DFT results

Task: estimate the DFT (r2SCAN) result for Au₄TeSe₅ in #87.
Answer: ρ 10.19 g/cc, unit-cell parameter a 8.723 Å, lattice parameter c 5.612 Å and average nearest-neighbor distance at the 6-coordinate Au site 2.756 Å